Calculated properties

[HSE06+D3] C₆H₇N₃OS (P2₁/c), at 4 GPa: theoretical E_g (direct) = 3.133 eV
[HSE06+D3] CH8AsN3O4 (P21/c): theoretical E_g (direct) = 5.775 eV
[HSE06+D3] Mg₂Ga₂S₅ (P3̄m1), (0001) in-plane biaxial strain of +2%: theoretical E_g (direct) = 2.207 eV, strain energy per atom = 7.026 meV per atom, average in-plane stress (σ_xx + σ_yy)/2 (tensile > 0) = 2.868 GPa
[DFT-HSE06] Ga₂S₃ (Cm): theoretical E_g (direct) = 2.631 eV [measured: Ga2S3 (Cc): band gap 3.2 eV]
[SCAN] UCdO₄ (Cmmm), uniaxially strained by +2.4% along [001], zero transverse strain: theoretical E_g (direct) = 2.381 eV
[DFT-PBEsol] ordered Mg₀.₄Cd₀.₆Se₀.₈Te₀.₂ (Imm2): theoretical E_g (direct) = 0.876 eV
[AK13] WSnO4 (Pnna): theoretical E_g (direct) = 1.804 eV [measured: WSnO4 (β, P213): optical gap 2.91 eV (powder, microcubes)]
[DFT-HSE06] Al4GaP3As2 (Cm): theoretical E_g (direct) = 1.925 eV
[HSE06@PBE] B₅P₃As₂ (C2): theoretical E_g (direct) = 2.904 eV
[DD-PBE0] C₁₄H₁₄Cl₂CdN₂O (P1̄): theoretical E_g (direct) = 4.060 eV
[AM05] SrTi₃O₇ (P2₁/m): theoretical E_g (direct) = 2.796 eV
[DD-RSH-CAM] B₂S₂O₉ (C2), at 1.5 GPa: theoretical E_g (direct) = 12.67 eV